Crystal, Space group, experiment, Functional, Result
La3NS3, Pnma, -, r2SCAN, "electronic permittivity 6.39; lowest optical vibration at Γ 43 cm⁻¹; highest vibration at Γ, with the longitudinal shift 513 cm⁻¹; mean frequency of the polar vibrations 145 cm⁻¹"
RuAs2O6, P-31m, -, r2SCAN, energy of formation -1.11 eV per atom
titanium diphosphide, P4/nmm, -, "PBEsol, Reuss's bound at 300 K", Reuss bulk modulus at 300 K by PBEsol 138 GPa
V8Al3B6, Cmmm, -, r2SCAN, volume 10.7 Å³ per atom
ScSI, Pmmn, -, r2SCAN, mean electron mass 2.18 electron masses
LiSrBi2Br, P4/nmm, -, "r²SCAN+rVV10, from the optical spectrum", plasma energy of the free electrons 5.16 eV
BaTlInGa2, I-4m2, -, r2SCAN, volume 26.7 Å³ per atom
ordered BiI0.75Br0.25, Cmc21, -, r²SCAN+rVV10, net moment 0.00 μB per atom
Na4ZrTi4O12, P-3, -, r2SCAN, "highest vibration at Γ, without the longitudinal shift 914 cm⁻¹; scattering efficiency of the strongest Raman line between 120 and 400 cm⁻¹ 112.9 10⁻⁹ per cm and steradian; scattering efficiency of all the Raman lines between 120 and 400 cm⁻¹, longitudinal ones aside 665.7 10⁻⁹ per cm and steradian; share of the strongest Raman line between 120 and 400 cm⁻¹ in the spectrum's area 7 %"
cesium triiodogermanate, Pmn21, -, r²SCAN+rVV10, net moment 0.00 μB per atom
cubic dimagnesium germanide, -, static permittivity = 21.7, HSE06, static permittivity 20.8
alpha-BaCu2Se2, -, -, "r²SCAN+rVV10, averaged at 300 K", mean hole mass 0.59 mₑ